With DFT-r2SCAN, we obtain for neutral Ga(La) in LaRh2CoGa4 (#166) (32-atom host supercell, chemical potentials taken from the elemental phases) a formation energy of 3.6 eV. With DFT-HSE06, we obtain for neutral Va(Ti) (site 1 of 2) in Ti3NbRu4 (#123) (32-atom host supercell, chemical potentials taken from the elemental phases) (remark: doubtful: it includes the strain energy of another functional's geometry) a formation energy of 3.4 eV. With rev-vdW-DF2, we obtain for neutral Va(P) (8-fold site) in CaRh4P3 (#123) (32-atom host supercell, chemical potentials taken from the elemental phases) (remark: doubtful: it includes the strain energy of another functional's geometry) a formation energy of 3.2 eV. With DFT-PBEsol, we obtain for a neutral Pt vacancy in MgZr2Pt2 (P4/mbm) (30-atom cell, from the pure elements) a formation energy of 2.8 eV. Calculations on a neutral Cu-on-As antisite (next to 3 Ca and 6 Cu) in CaCuAs (P31m) (27-atom cell, from the pure elements) with vdW-DF-C09 (remark: doubtful: it includes the strain energy of another functional's geometry) yield a formation energy of 2.2 eV. Calculations on neutral Li(i) in PbGe2Br6 (#166) (36-atom host supercell, chemical potentials taken from the elemental phases) with DFT-HSE06 (remark: doubtful: it includes the strain energy of another functional's geometry) yield a formation energy of -0.3 eV. With DFT (LDA), we obtain for neutral Ga(i) in La3CoGa3Ge2 (#157) (27-atom host supercell, chemical potentials taken from the elemental phases) (remark: doubtful: it includes the strain energy of another functional's geometry) a formation energy of -0.1 eV. With DFT-r2SCAN, we obtain for a neutral C vacancy (site 2 of 3) in Ta5NbC6 (P-3m1) (48-atom cell, from the pure elements) (remark: doubtful) a formation energy of 0.9 eV. Calculations on neutral Va(C) (next to 1 Ta and 5 Ti) in TaTi4C5 (#87) (30-atom host supercell, chemical potentials taken from the elemental phases) with DFT-HSE06 (remark: doubtful: it includes the strain energy of another functional's geometry) yield a formation energy of 0.7 eV. With DFT-r2SCAN, we obtain for neutral Va(Si) (next to 1 Co, 3 Ni, 3 Pt and 3 Si) in CoPtNiSi3 (#160) (24-atom host supercell, chemical potentials taken from the elemental phases) a formation energy of 2.1 eV. With optB88-vdW, we obtain for neutral Sn(Ge) (site 6 of 6) in ordered Sn0.25Ge0.75 (#12) (32-atom cell, Sn-rich growth conditions) (remark: doubtful: it includes the strain energy of another functional's geometry) a formation energy of 0.4 eV. With DFT-HSE06, we obtain for neutral Va(Pd) in Ba4Pd3 (#220) (28-atom cell, Ba-rich growth conditions) (remark: doubtful: it includes the strain energy of another functional's geometry) a formation energy of -0.1 eV. Calculations on a neutral Sn-on-Ge antisite in Sr2SnGe2 (P4/mbm) (30-atom cell, from the pure elements) with DFT-PBEsol (remark: doubtful: the cell's symmetry or starting geometry may have kept it from a lower structure) yield a formation energy of 0.1 eV. Calculations on neutral Va(Al) in MgZr3Pt2PdAl2 (#8) (27-atom host supercell, chemical potentials taken from the elemental phases) with TM (remark: doubtful: it includes the strain energy of another functional's geometry) yield a formation energy of 2.7 eV. Calculations on neutral Va(Ba) in BaZn3Ga4 (#123) (32-atom host supercell, chemical potentials taken from the elemental phases) with SG4 (remark: doubtful: it includes the strain energy of another functional's geometry) yield a formation energy of 3.6 eV. Calculations on neutral Va(Hg) (next to 1 As and 1 Cl) in Hg2AsCl2 (#12) (40-atom host supercell, chemical potentials taken from the elemental phases) with DFT-PBEsol yield a formation energy of 2.9 eV.